Formula  Space group  Case  Theory  Remark  Result  experiment
monoclinic ordered Si1.5Ge0.5C (010) surface  Cc  15.2 Å slab  HSE  -  ionization energy 5.21 eV  -
rhombohedral ordered Na0.5Li0.5NbO3  R3  -  GGA-PBE  -  volume 11.8 Å³/atom  -
orthorhombic ordered Na0.5Li0.5MgVO4  Amm2  -  GGA-PBE  -  volume 11.7 Å³/atom  -
monoclinic AsB2GaN2 (010) surface  Cm  7.5 Å slab  PBE+D3(BJ)  -  electron affinity 3.90 eV  -
trigonal Cd5HgSTe5  P3m1  antimony atom occupying a tellurium lattice site (site 5 of 5), substituted fraction x = 1/15  MACE-MPA-0 (machine-learned potential)  -  substitution energy 1.17 eV  -
trigonal AlGa2In9Se12  P31m  -  rev-vdW-DF2  doubtful: it includes the strain energy of another functional's geometry  energy of formation -0.50 eV/atom  -
monoclinic Al4F3N3 (100) surface  C2  8.2 Å slab  PET-MAD-S 1.6 (machine-learned potential)  -  surface energy 1.01 J/m2  -
defect chalcopyrite HgGa2Se4  I-4  -  r²SCAN  -  lattice constant a 5.808 Å; lattice constant c 10.85 Å  a = 5.715, c = 10.78 Å (defect chalcopyrite, 298 K)
rhombohedral FePdSi4  R-3m  neutral silicon monovacancy (7-fold site), pure-element reservoirs, 24-atom supercell  WC  doubtful: it includes the strain energy of another functional's geometry  defect formation energy 1.51 eV  -
tetragonal hafnium germanate  I41/a  scandium atom occupying a hafnium lattice site, substituted fraction x = 1/4  r²SCAN  -  substitution energy 3.03 eV  -
orthorhombic O4RuW (010) surface  Cmmm  6.8 Å slab  r²SCAN  -  density of states within about 0.2 eV of the Fermi level 0.429 states/eV per atom  -
tetragonal Co2Fe3 (001) surface  I4/mmm  7.0 Å slab  MEAM (force field)  -  surface energy 2.54 J/m2  -
monoclinic As4Ba3Cd2 (010) surface  C2/m  9.3 Å slab  RPBE  -  ionization energy 2.58 eV  -
rhombohedral C4Hf3Nb  R-3m  neutral hafnium monovacancy (site 2 of 2), pure-element reservoirs, 32-atom supercell  r²SCAN  -  defect formation energy 9.21 eV  -
orthorhombic Fe3NiP2 (100) surface  Pmn21  7.0 Å slab  r²SCAN  doubtful  work function 4.69 eV  -
diamond (carbon)  -  (111) surface, slab thickness 12.3 Å, H-passivated  HSE  -  calculated smallest direct gap 3.324 eV  bulk C (diamond, Fd-3m): smallest direct gap = 7.3 eV